Computed values

Q: What does PBE give for a two-dimensional crystal of Sn2SeS3?
A: The conduction band minimum below the vacuum level is 5.30 eV.